DFT results

Si: the Si(001) surface with 2 P, 1 Si and 1 H added, structure 72fc1e | r2SCAN | energy change from the start: -0.43 eV